We ran r2SCAN+D4 on delafossite CuGaO2 (R-3m) and found that its shear modulus is 67 GPa and its Young's modulus is 179 GPa.
We ran DFT-r2SCAN on CuBS (R3m) and found that its electronic permittivity by r2SCAN is 18.29.
When TiRb2As2 (Ibam) (gap: own, wavelength: 589, thickness: 500) is calculated with an independent-particle absorption spectrum (r2SCAN, shifted to r2SCAN+rVV10's gap), the calculated height of the onset of absorption above the band gap is 0.08 eV, the refractive index at 589 nm is 2.66 and the birefringence at 589 nm is 0.764.
When Sn2Cd2As3P (C2) is calculated with DFT-HSE06, the calculated least direct gap is 0.51 eV.
When Al2MgSe4 (I-4) is calculated with r2SCAN+rVV10, the volume is 25 Å³/atom.
When W7Ti2La4O27 (P321) is calculated with DFT-r2SCAN, the volume is 13 Å³/atom.
We ran DFT-r2SCAN on Zn2BiSb3 (P21/c) and found that its volume is 32 Å³/atom.
When Mo2NbHg2KTe2Se4 (Cm) (carriers: holes, per-atom: 0.1) is calculated with DFT-r2SCAN, the superconducting temperature with 0.1 holes per atom in r2SCAN is 8.9 K, the superconducting temperature by anisotropic theory with 0.1 holes per atom in r2SCAN is 9.2 K, the electron-phonon coupling λ with 0.1 holes per atom in r2SCAN is 0.96 and the logarithmic mean energy of the phonons that couple with 0.1 holes per atom in r2SCAN is 11.7 meV.